Simulation summary

formula & space group & system & method & remark & result & experiment \\
\hline
Sr4GeN4 & P21/c, No. 14 & - & r2SCAN meta-GGA & - & total magnetic moment per atom 0.00 Bohr magnetons per atom & - \\
LiBiO2 & P4/nmm, No. 129 & - & rev-vdW-DF2 & - & calculated band gap E_g 0.82 eV & - \\
MgZn2-type YTc2 (10-10) & - & - & r2SCAN+rVV10 & - & work function Φ 3.22 eV & - \\
Ba2Sr(PO4)2 (0001) & R-3m, No. 166 & - & r2SCAN meta-GGA & - & χ (semilocal DFT) -2.05 eV; depth of the valence band maximum below the vacuum level in semilocal DFT 4.08 eV & - \\
Li3FeO3 & Pnma, No. 62 & - & r2SCAN+U & - & total magnetic moment per atom 0.00 Bohr magnetons per atom & - \\
MnPt4Zn3 & I4/mmm, No. 139 & - & r2SCAN meta-GGA & - & maximum local magnetic moment 4.03 μ_B; magnetisation μ_0M 0.00 T; absolute spin polarisation at the Fermi level 0.00 %; magnetic energy difference ΔE = E_other − E_FM (lowest-energy other order) -52 meV per magnetic atom & - \\
Bi4Ta2O11 & P-1 & - & r2SCAN meta-GGA & - & volumetric mass density 9.22 g/cc; E_compound − E_competing phases -2 meV atom⁻¹; cohesive energy per atom 5.41 eV per atom & Bi4Ta2O11 (phase not stated): density = 9.306 g/cm³ (from XRD lattice parameters) \\
Ca4Pd3Cu & Pmm2, No. 25 & Cd_{i} & r2SCAN meta-GGA & with one Pd atom pushed out of its site, with the framework broken & E_bind (single Cd interstitial) -0.30 eV & - \\
Hf2ZrO (021) & Cc, No. 9 & - & r2SCAN meta-GGA & on the Hf2ZrO side of (021), with the saddle 3.45 eV below the gas & DFT-r2SCAN reaction barrier for N2 dissociation starting from the free molecule and clean surface 0.00 eV & - \\
NbPtTe5 (010) & Cmcm, No. 63 & - & r2SCAN+rVV10 & - & surface formation energy 0.18 J m⁻² & - \\
Zr2TiO6 & P42/mnm & - & r2SCAN meta-GGA & - & volumetric mass density 5.01 g/cc; E_compound − E_competing phases 66 meV atom⁻¹; cohesive energy per atom 7.22 eV per atom & - \\
Ni27ZnSi26 & Pm-3m, No. 221 & - & r2SCAN meta-GGA & - & volumetric mass density 6.69 g/cc; E_compound − E_competing phases 211 meV atom⁻¹; cohesive energy per atom 4.86 eV per atom; total density of states (TDOS) at E_F 0.22 per eV per atom & - \\
InSb4Te7 & P-3m1, No. 164 & - & r2SCAN+rVV10 & - & volumetric mass density 6.43 g/cc; E_compound − E_competing phases 19 meV atom⁻¹; cohesive energy per atom 2.78 eV per atom; total density of states (TDOS) at E_F 0.26 per eV per atom & - \\
ErNiSi3 & Cmmm & - & r2SCAN meta-GGA & - & volumetric mass density 6.47 g/cc; E_compound − E_competing phases -15 meV atom⁻¹; total density of states (TDOS) at E_F 0.24 per eV per atom & - \\
Pb3Mo15Se19 & P21/m, No. 11 & - & r2SCAN meta-GGA & - & volumetric mass density 6.91 g/cc; E_compound − E_competing phases -1 meV atom⁻¹; cohesive energy per atom 4.41 eV per atom & - \\
TaFeP & Pnma & - & r2SCAN meta-GGA & - & atomic volume 12.4 A^3/atom & - \\
silicon monoselenide & Cmc21, No. 36 & - & the study of doping limits (r2SCAN+rVV10, against HSE06's band edges) & - & n-type Fermi-level pinning position below the conduction band edge -0.31 eV; VBM-referenced Fermi energy at the hole-doping limit -1.33 eV & - \\
Cd5Te4Se & Imm2, No. 44 & - & r2SCAN+rVV10 & - & modulus of rigidity 14 GPa; Young's modulus E 37 GPa & - \\
MnTi3Se8 & R-3m, No. 166 & - & r2SCAN+rVV10 & - & total magnetic moment per atom 0.26 Bohr magnetons per atom & - \\
Sb7(PF6)F34 (1-11) & P-1, No. 2 & - & r2SCAN+rVV10 & - & surface formation energy 0.13 J m⁻² & - \\
Ba5SnMo4O18 & C2, No. 5 & - & HSE06 hybrid DFT & - & calculated band gap E_g 3.63 eV & - \\
NbO & Pm-3m & (100) surface & the study of adsorption in HSE06 (starting from r2SCAN's structures) & - & HSE06 ΔE_ads(H) -0.669 eV & - \\
CaZn7O8 & P3m1 & (11-20) surface & r2SCAN meta-GGA & - & ionization potential 5.55 eV & - \\
Sb2Te2S & R-3m, No. 166 & - & r2SCAN+D4 & - & sliding barrier ΔE_slide 1.75 meV/Å^2; barrier height for layer gliding (at the higher-barrier gap where there are two) 1.75 meV/Å^2 & - \\